DFT results

B4PAs2Sb (space group #160); GFN1-xTB (tight binding); c44 99.89 GPa; ν_VRH 0.195; empirically estimated Vickers hardness 17.30 GPa; isotropic aggregate VP 7.572 km s⁻¹; transverse acoustic velocity vT in polycrystalline form 4.659 km s⁻¹; elastic-constant Debye temperature TD 641.2 K
Ni2CoRuSi8 (space group #8); DFT-PBEsol; ΔHf -0.48 eV/atom
Ta2NbHf2C5 (space group #44), +0.75% shear deformation between [100] and [001]; DFT (r2SCAN) (remark: doubtful: the k-mesh, or the interpolation on it, may be too coarse); N(E) within ~0.2 eV of EF 0.288 states/eV per atom
SnCd2Se2Te (space group #156), at p = 1.5 GPa; DFT-PBE; volume 25.9 Å^3/atom
cubic perovskite MnCsF3; DFT-PBE (remark: not the ground state); ν_VRH 0.301; isotropic aggregate VP 4.449 km s⁻¹; transverse acoustic velocity vT in polycrystalline form 2.372 km s⁻¹; elastic-constant Debye temperature TD 307.7 K
Cd2ZnSTe2 (space group Imm2), +2% biaxial strain in the (001) plane, other dimensions held; PET-OMat-S+D3(BJ) (machine-learned potential); energy relative to the unstrained structure 7.218 meV atom⁻¹; average in-plane stress (σxx + σyy)/2 (tensile > 0) 1.887 GPa
HgCd2S2Se (space group #8); DFT (LDA); lowest zone-center optical phonon frequency (negative if imaginary) 32.38 cm⁻¹
Mo2Si (space group #140); DFT-PBEsol; N(E) within ~0.2 eV of EF 0.759 states/eV per atom
HfSnO3 (space group #221), at p = 3 GPa; DFT (LDA); CBM effective mass 0.24 mₑ
high tridymite (SiO2), -1% isotropic strain within the (0001) plane; non-SCC DFTB (tight binding); energy relative to the unstrained structure 3.016 meV atom⁻¹; average in-plane stress (σxx + σyy)/2 (tensile > 0) -2.994 GPa
ordered Ba0.5Sr0.5TiO3 (space group #38), -0.5% uniaxial deformation along [100]; DFT-PBEsol; lattice constant a 7.805 Å; b lattice parameter 5.597 Å; length of lattice vector c 5.613 Å; crystal density 5.644 g/cc; mean NN distance 2.059 Å; shortest Ba–X distance (X in the first shell) 2.744 Å
NiIrSi2 (space group #31); DFT-PBE; N(E) within ~0.2 eV of EF 0.181 states/eV per atom
NiMn3N (space group #115), +1.2% isotropic strain within the (001) plane; DFT-PBEsol; magnetic moment per atom 0.00 μB/atom
2H-YCuO2 (space group P63/mmc), at 3 GPa; DFT-PBEsol (remark: doubtful); CBM effective mass 0.72 mₑ
ordered In0.5Ga0.5Se (space group #186); PBE+D3(BJ) (remark: without LO-TO splitting); highest Γ-point phonon frequency 266 cm⁻¹
ordered Cd0.5Zn0.5WO4 (space group #3), +4.5% shear deformation between [001] and [010]; mBJ (remark: doubtful); hole conductivity effective mass (directional harmonic mean) 1.351 mₑ